formula  system  functional  remark  X-ray absorption cross-section σ at O K-edge peak 1 of 2 [Mb]  X-ray absorption cross-section σ at the 2nd of 2 O K-edge peaks [Mb]
amorphous InGaZnO4  O atom (of a hydroxyl; neighbours Zn at 2.00 Å (which has 4 O), In at 2.17 Å (5 O); H at 0.970 Å; 0.97 Å from the defect) at interstitial H (charge +1; as a hydroxyl; nearest metals Zn at 2.4 Å, Ga at 2.5 Å, In at 2.8 Å, In at 2.9 Å and Zn at 2.9 Å), 1 eV broadening, energies calibrated against the measured ZnO peak  r2SCAN with half a core hole  not checked against measurements; a learned potential made the glass; includes a lasting rearrangement of the glass  1.49  0.56